Calculated properties

## Co4Pd3 intermetallic (space group P3m1, no. 156)
PBEsol results
energy of formation: 0.1 eV per atom

## FeCo2SiGe (space group Pmma, no. 51)
MACE-MPA-0 (machine-learned potential) results
energy of formation: -0.3 eV per atom

## PtNiAl3 intermetallic (space group P21/m, no. 11)
r²SCAN results
energy of formation: -0.9 eV per atom

## scandium indium telluride ScInTe3 (space group Cmc21, no. 36)
HSE06 results
remark: doubtful: it includes the strain energy of another functional's geometry
energy of formation: -0.9 eV per atom

## Pt2SeS3 (space group P-3m1, no. 164)
PET-OMat-S (machine-learned potential) results
remark: doubtful: it includes the strain energy of another functional's geometry
energy of formation: -0.4 eV per atom

## W6PtAl intermetallic (space group Pm-3, no. 200)
vdW-DF results
remark: doubtful: it includes the strain energy of another functional's geometry
energy of formation: 0.0 eV per atom

## InAl2GaP2Sb2 (space group P1, no. 1)
HSE06 results
remark: doubtful: it includes the strain energy of another functional's geometry
energy of formation: -0.4 eV per atom

## La2Y2AlGa3 (space group P-4m2)
revTPSS results
remark: doubtful: it includes the strain energy of another functional's geometry
energy of formation: -0.6 eV per atom

## LaYIrGa intermetallic (space group Amm2, no. 38)
r²SCAN+SOC results
energy of formation: -0.7 eV per atom

## BaRuO3 (space group Imma)
SevenNet-0 (machine-learned potential) results
energy of formation: -1.8 eV per atom

## MgAg2SnSe4 (space group I-42m)
r²SCAN results
energy of formation: -0.6 eV per atom

## hafnium nickel germanide HfNiGe (space group F-43m, no. 216)
r²SCAN results
energy of formation: -0.8 eV per atom